Simulation summary

Crystal & Space group & Method & Remark & GeSe2–GeS2 mixing energy (I-42d endmembers as reference) [meV per atom] \\
\hline
monoclinic ordered GeSe1.5S0.5 & #5 & r2SCAN+D3(BJ) & doubtful: it includes the strain energy of another functional's geometry & 3.383 \\
GeSeS & I212121 & GGA-PBE & doubtful: it includes the strain energy of another functional's geometry & 3.175 \\